Simulation summary

Q: What does HSE06+D3(BJ) give for a neutral missing carbon atom (VC) (site 1 of 2) in 4H-germanium carbide (32-atom supercell at -2% (0001) epitaxial strain) (remark: doubtful)?
A: The total magnetization of the cell is 0.500 Bohr magnetons and the maximum site-projected spin moment is 0.138 Bohr magnetons.

Task: estimate the DFT-PBEsol result for a (10-10)-oriented surface of TiPdGe in No. 189 (15.1-Å-thick slab).
Answer: work function φ 4.53 eV